DFT (r2SCAN) run on W₅Si₃(100) slab (I4/mcm) finished: surface energy = 2.48 J m-2
DFT (r2SCAN) run on NaBO2 (R-3c) finished: density = 2.54 g/cm³, ΔE vs. competing phases = -27 meV per atom, cohesive energy per atom = 5.67 eV/atom [measured: density = 2.464 g/cm³ (hexagonal)]